First-principles data

C10H20CuN2O4 in P1 by r2SCAN+rVV10 -> electron DOS mass m_de 11 m₀, N_c at 300 K 9.4e+20 cm⁻³, gap to the next-higher conduction band in the same spin channel 2.21 eV, energy of the opposite-spin conduction band minimum above the CBM 2.24 eV, hole effective mass m_p* 12 m₀, m*_DOS,h 5.4 m₀